Crystal & Symmetry & System & Method & Remark & Result & lab value \\
\hline
BaIn$_{4}$Sb$_{2}$ & C2/m, no. 12 & neutral In vacancy defect (VIn) (6-fold site), 28-atom cell, from the pure elements & DFT (LDA) & doubtful: it includes the strain energy of another functional's geometry & ΔE$_{f}$ 0.69 eV & - \\
PtPbAsO$_{6}$ & P312, no. 149 & neutral Li interstitial defect (Li$_\text{i}$), 27-atom cell & DFT (r2SCAN) & - & maximum host-atom displacement Δr$_{max}$ 0.224 Å & - \\
rhombohedral barium bismuthate & - & - & DFT-PBEsol & doubtful: the average over energy may be far from the value at the Fermi level itself, and can even change the other way & density of electronic states g(E) within roughly 0.4 eV on either side of the Fermi level 0.078 states/eV per atom & - \\
Ga$_{2}$SSe$_{2}$ & Imm2, no. 44 & neutral Ga vacancy defect (VGa), 45-atom cell & DSH & - & computed electronic gap between occupied and empty levels 1.245 eV; net spin magnetization integrated over the cell 1 μB; highest spin moment of any atom 0.426 μB & - \\
Pt$_{2}$AgTe$_{3}$ & P$\bar{3}$m1, no. 164 & - & OFR2 & doubtful: it includes the strain energy of another functional's geometry & E$_{f}$ -0.29 eV atom⁻¹ & - \\
TaMoSi & Pnma, no. 62 & - & DFT (r2SCAN) & - & unit-cell parameter a 6.799 Å; cell length b 3.367 Å; c lattice constant 8.057 Å; mass density 10.98 g/cc; mean distance to the closest neighbouring atom 2.516 Å; shortest interatomic distance 2.462 Å & - \\
Mg$_{2}$Ru$_{2}$Sn & - & film with its surfaces parallel to the (100) planes, about 10 Å thick (on the ordered crystal's own axes), with Ag for the outermost Mg & HISS & - & spin polarisation of the electronic states near the Fermi level -9.15 %; highest spin moment of any atom 1.951 μB & - \\
NiSnSb(010) surface & Pmn2$_{1}$, no. 31 & 10.9 Å film & DFT (r2SCAN) & doubtful & density of electronic states g(E) within roughly 0.2 eV on either side of the Fermi level 0.549 states/eV per atom & - \\
GdBi2O4Cl & P4/mmm & - & TM & - & highest spin moment of any atom 6.746 μB & - \\
MgCu2SiS2Te2 & Fmm2 & - & DFT-PBEsol & - & cell volume per atom 22.2 Å³/atom & - \\
Y$_{6}$AlTe$_{2}$ & P$\bar{6}$2m, no. 189 & - & DFT-PBEsol & without LO-TO splitting & maximum zone-center phonon frequency (no LO-TO splitting) 309 cm^-1 & - \\
V$_{6}$IrGe & Pm$\bar{3}$, no. 200 & neutral vanadium-on-Ge antisite defect, 32-atom cell, from the pure elements & DFT-PBEsol & - & ΔE$_{f}$ 1.00 eV & - \\
Sr$_{3}$Al$_{2}$O$_{6}$ (tristrontium aluminate) & I4/mmm, no. 139 & - & r²SCAN+D4 & - & E$_{f}$ -3.21 eV atom⁻¹ & Sr3Al2O6 (Pa-3): formation enthalpy = -844.79 kcal/mol (298 K) \\
In5P2As3 & Cm & neutral P-on-In antisite (site 2 of 5), 30-atom cell, from the pure elements & DFT-PBEsol & doubtful & ΔE$_{f}$ 1.85 eV & - \\
Hf2SnS6 & P-31m & sheet, 1 layer & HSE06+D3 & - & computed lowest direct bandgap 2.189 eV; harmonic mean of the directional hole effective masses 0.328 m_e & - \\
In$_{2}$GaP$_{3}$ & P2$_{1}$, no. 4 & substitutional Al impurity at the Ga site (AlGa), 1 in 4 & DFT-PBEsol & - & energy of substitution -0.40 eV & - \\